Calculated properties

## rhombohedral Cd$_{8}$S$_{6}$SeTe (space group R3m), +1% uniaxial strain along [0001]
DFT (r2SCAN) results
mean transverse strain ε$_{trans}$: -0.302 %

## rhombohedral GeTe, -0.5% uniaxial strain along [1-100]
hybrid DFT (HSE06) results
mean transverse strain ε$_{trans}$: 0.172 %

## rhombohedral ordered AlP$_{0.75}$Sb$_{0.25}$ (space group R3m), +2.4% uniaxial strain along [0001]
DFT (r2SCAN) results
mean transverse strain ε$_{trans}$: -0.467 %

## AlSiP (space group P3m1), -3% uniaxial strain along [0001]
DFT (r2SCAN) results
mean transverse strain ε$_{trans}$: 0.602 %

## ScAl2CNO (space group R-3m), +1.5% uniaxial strain along [11-20]
DFT (r2SCAN) results
mean transverse strain ε$_{trans}$: -0.350 %

## hexagonal Ba$_{2}$CuAu (space group P6$_{3}$/mmc), +1.5% uniaxial strain along [1-100]
DFT (r2SCAN) results
mean transverse strain ε$_{trans}$: -0.446 %

## hexagonal TaRuCo (space group P6$_{3}$/mmc), -3% uniaxial strain along [0001]
DFT (r2SCAN) results
mean transverse strain ε$_{trans}$: 0.777 %

## tetragonal YSc$_{2}$InN$_{4}$ (space group I4/mmm), -1% uniaxial strain along [110]
DFT (r2SCAN) results
mean transverse strain ε$_{trans}$: 0.220 %

## ZnO (space group R3m), +1.5% uniaxial strain along [0001]
DFT (r2SCAN) results
mean transverse strain ε$_{trans}$: -0.465 %

## Cd3HgTe4 (space group R3m), +2.25% uniaxial strain along [1-100]
hybrid DFT (HSE06) results
mean transverse strain ε$_{trans}$: -0.715 %

## TaInS2 (space group P-6m2), -1.2% uniaxial strain along [0001]
DFT (r2SCAN) results
mean transverse strain ε$_{trans}$: 0.044 %

## trigonal Ge$_{5}$Si$_{2}$C (space group P3m1), -1.5% uniaxial strain along [11-20]
DFT (r2SCAN) results
mean transverse strain ε$_{trans}$: 0.315 %

## tetragonal InGa$_{2}$AlSb$_{4}$ (space group I$\bar{4}$), +3% uniaxial strain along [110]
DFT (r2SCAN) results
mean transverse strain ε$_{trans}$: -0.735 %

## tetragonal AcZn$_{2}$VN$_{4}$ (space group I$\bar{4}$2m), +1% uniaxial strain along [001]
DFT (r2SCAN) results
mean transverse strain ε$_{trans}$: -0.294 %

## rhombohedral NiO (space group R$\bar{3}$m), -2% uniaxial strain along [1-100]
DFT-PBEsol results
mean transverse strain ε$_{trans}$: 0.762 %

## trigonal GaAlNP (space group P3m1), -1.5% uniaxial strain along [11-20]
DFT (r2SCAN) results
mean transverse strain ε$_{trans}$: 0.352 %